First-principles data

formula  space group  experiment  theory  G [GPa]  Young's modulus E [GPa]
RbK2(CO3)F  #5  -  DFT (r2SCAN)  14  37
Ti3Re2Ga  #123  -  DFT (r2SCAN)  83  216
Mn2PdB  Cmcm  -  DFT (r2SCAN)  70  179
Cu2HgSiSe2S2  C2  -  r²SCAN+rVV10  27  73
Rh6Ga5  #71  -  DFT (r2SCAN)  87  228
Hf4NbC5  #166  -  DFT (r2SCAN)  204  484
LaCo3GeC  #191  -  DFT (r2SCAN)  77.6  200
SnVO4  Cmmm  -  r²SCAN+U  117  301
VMnGa5  #65  -  DFT (r2SCAN)  70  172
Mo3Mn3B8  Pmm2  -  DFT (r2SCAN)  160  390
Mn2Co21B6  Fm-3m  -  DFT (r2SCAN)  89  233
Ni6GaSn  #123  -  DFT (r2SCAN)  89  231
BaSrO2  #166  -  DFT (r2SCAN)  46  117
4H-BaRuO3  P63/mmc  -  DFT (r2SCAN)  61  155
CaIr2Ge2  #139  -  DFT (r2SCAN)  75  189
Te2O5  P21  -  r²SCAN+rVV10  46  109
Cu2TiTe3  #12  -  r²SCAN+rVV10  30  75
Mn5B3  #140  -  DFT (r2SCAN)  167  389
Ba2AlSbS5  Pnma  -  r²SCAN+rVV10  20  49.7
BaRh12B6  #166  -  DFT (r2SCAN)  87  230
Y2SiTe  #166  -  r²SCAN+rVV10  43  105
Ti5Ni3  #166  -  r²SCAN+rVV10  40  112
CuP4S3Br  #2  -  r²SCAN+rVV10  9  23
ZrTiC  #74  -  DFT (r2SCAN)  76  192
monoclinic As2Se3  #14  As2Se3 (amorphous): shear modulus 8 GPa; As2Se3 (amorphous, glass): Young's modulus 18.3 GPa  r²SCAN+rVV10  13  33
Sc2MoO6  #136  -  DFT (r2SCAN)  89  233
Fe2GaO2(BO3)  Pbam  -  r²SCAN+U  59.6  161
HfTiC2  #166  -  DFT (r2SCAN)  189  452
Ni2O(PO4)  Pnma  -  DFT (r2SCAN)  67  177
monoclinic FeNbO4  #13  -  DFT (r2SCAN)  77  206
paratellurite (TeO2)  -  shear modulus 18.99 GPa (tetragonal, 298 K, Hill average from single-crystal constants, ultrasonic pulse), Young's modulus 45 GPa  DFT (r2SCAN)  20.1  51.7
TaNb2O6  #136  -  DFT (r2SCAN)  106  277